- gaseous GaEtCl, name: chloro(ethyl)gallium: binary-encounter-Bethe (BEB) theory on G0W0 levels//ωB97X-D3(BJ) (remark: not checked against measurements) Maxwellian-averaged ionization rate coefficient at an electron temperature of 2 eV 4.7e-16 m³/s, Maxwellian-averaged ionization rate coefficient at an electron temperature of 3 eV 3.3e-15 m³/s, Maxwellian-averaged ionization rate coefficient at an electron temperature of 5 eV 2e-14 m³/s, Maxwellian-averaged ionization rate coefficient at an electron temperature of 10 eV 9.7e-14 m³/s
- gaseous WCl5(AsH3), name: (arsine)pentachlorotungsten: binary-encounter-Bethe (BEB) theory on G0W0 levels//ωB97X-D3(BJ) (remark: not checked against measurements) Maxwellian-averaged ionization rate coefficient at an electron temperature of 2 eV 7.3e-16 m³/s, Maxwellian-averaged ionization rate coefficient at an electron temperature of 3 eV 6.2e-15 m³/s, Maxwellian-averaged ionization rate coefficient at an electron temperature of 5 eV 4.1e-14 m³/s, Maxwellian-averaged ionization rate coefficient at an electron temperature of 10 eV 2.1e-13 m³/s
- gaseous Mo(PF3)3, name: tris(trifluorophosphine)molybdenum: binary-encounter-Bethe (BEB) theory on G0W0 levels//ωB97X-D3(BJ) (remark: not checked against measurements) Maxwellian-averaged ionization rate coefficient at an electron temperature of 2 eV 6.9e-16 m³/s, Maxwellian-averaged ionization rate coefficient at an electron temperature of 3 eV 4.5e-15 m³/s, Maxwellian-averaged ionization rate coefficient at an electron temperature of 5 eV 2.7e-14 m³/s, Maxwellian-averaged ionization rate coefficient at an electron temperature of 10 eV 1.4e-13 m³/s
- gaseous Zn(GeH3)Cl, name: chloro(germyl)zinc: binary-encounter-Bethe (BEB) theory on G0W0 levels//ωB97X-D3(BJ) (remark: not checked against measurements) Maxwellian-averaged ionization rate coefficient at an electron temperature of 2 eV 2.9e-16 m³/s, Maxwellian-averaged ionization rate coefficient at an electron temperature of 3 eV 2.6e-15 m³/s, Maxwellian-averaged ionization rate coefficient at an electron temperature of 5 eV 1.7e-14 m³/s, Maxwellian-averaged ionization rate coefficient at an electron temperature of 10 eV 8.5e-14 m³/s
- gaseous SiO(OH), name: hydroxooxosilicon: binary-encounter-Bethe (BEB) theory on G0W0 levels//ωB97X-D3(BJ) (remark: not checked against measurements) Maxwellian-averaged ionization rate coefficient at an electron temperature of 2 eV 1.1e-16 m³/s, Maxwellian-averaged ionization rate coefficient at an electron temperature of 3 eV 1e-15 m³/s, Maxwellian-averaged ionization rate coefficient at an electron temperature of 5 eV 7.5e-15 m³/s, Maxwellian-averaged ionization rate coefficient at an electron temperature of 10 eV 4.1e-14 m³/s
- gaseous EtC≡CEt, name: 3-hexyne: binary-encounter-Bethe (BEB) theory on G0W0 levels//ωB97X-D3(BJ) (remark: not checked against measurements) Maxwellian-averaged ionization rate coefficient at an electron temperature of 2 eV 3.9e-16 m³/s, Maxwellian-averaged ionization rate coefficient at an electron temperature of 3 eV 3.1e-15 m³/s, Maxwellian-averaged ionization rate coefficient at an electron temperature of 5 eV 2.1e-14 m³/s, Maxwellian-averaged ionization rate coefficient at an electron temperature of 10 eV 1.1e-13 m³/s
- gaseous Ta(OMe)3, name: trimethoxotantalum: binary-encounter-Bethe (BEB) theory on G0W0 levels//ωB97X-D3(BJ) (remark: not checked against measurements) Maxwellian-averaged ionization rate coefficient at an electron temperature of 2 eV 3.1e-15 m³/s, Maxwellian-averaged ionization rate coefficient at an electron temperature of 3 eV 1.2e-14 m³/s, Maxwellian-averaged ionization rate coefficient at an electron temperature of 5 eV 4.6e-14 m³/s, Maxwellian-averaged ionization rate coefficient at an electron temperature of 10 eV 1.8e-13 m³/s